We ran ωB97X-D3(BJ) on the product complex for the gas-phase ligand-exchange reaction In(CH3)3 + TiCl4 → In(CH3)2Cl + Ti(CH3)Cl3 (in the singlet electronic state) and found that its d(Ti–C) for the bond formed by the reaction is 2.04 Å and its Mayer bond order (MBO) of the Ti–C bond created during the reaction is 1.21.